compound, symmetry, case, method, remark, result
ScAl, "Pm-3m, cubic", "vacancy-mediated Co diffusion, on Sc's site, paired with a vacancy of Sc", RPBE on r2SCAN geometries, -, transition-state cobalt magnetic moment 0.91 Bohr magnetons
4H-silicon carbide, "P6_3mc, hexagonal", "complex formed by a Si antisite on the C site and a substitutional Ti impurity at the Si site, 4H polytype, charge +3, spin 1/2, on the quasi-cubic site of C and the quasi-cubic site of Si, about Cs symmetry, nucleus: Si with 4 C at 1.88 to 1.91 Å, 5.08 Å from the atom with the most spin, mean of 2 alike", HSE06, the ground state is unsure, Voronoi spin population of the atom 0.013 electrons; local s-channel spin population (PAW-sphere projection) 0.002 electrons; atomic p spin population ρ_p (PAW sphere) 0.006 electrons; integrated d spin density inside the atomic PAW sphere 0.002 electrons